DFT results

1. As2 Cu1 Fe1 Sr1 (I4̄m2): r2SCAN net magnetic moment 0.00 μB/atom
2. Cu1 F5 Sb1 (C2/c): r2SCAN+rVV10 net magnetic moment 0.00 μB/atom
3. Br4 Co1 Rb1 Tl1 (P2₁/m): r2SCAN+U+rVV10 net magnetic moment 0.00 μB/atom
4. K3ReS4 (Cmc21): r2SCAN+rVV10 net magnetic moment 0.00 μB/atom